Within DFT (r2SCAN), Al-substituting P at the [001] symmetric tilt Σ5 (310) grain boundary in CsCl-type IrAl (most stable solute configuration, Γ = 1/0.85 atoms/nm²) is found to have a shortest P-Ir distance from the solute of 2.37 Å, a shortest P-Al distance from the solute of 2.40 Å, a Bader charge of the P solute of -0.35 e and a Voronoi volume of the P solute of 14.5 Å³.